* α-cristobalite SiO$_2$(101) surface with 4.9 single silanol groups/nm², reaction O-H* + In(acac)3 → O-In(acac)2* + Hacac (first ligand exchange), 1.63 nm² cell: transition-state theory on HSE06-D3(BJ)//r2SCAN+rVV10 (remark: r2SCAN+rVV10 missed its lab check on barriers; a higher saddle may lie on the way; the products lie above the transition state) log10 of the rate constant of crossing the barrier in s⁻¹ (from the adsorbed state, 100 °C) 9.0, log10 of the rate constant of crossing the barrier in s⁻¹ (from the adsorbed state, 200 °C) 9.8, log10 of the rate constant of crossing the barrier in s⁻¹ (from the adsorbed state, 300 °C) 10.3, log10 of the rate constant of crossing the barrier in s⁻¹ (from the adsorbed state, 400 °C) 10.7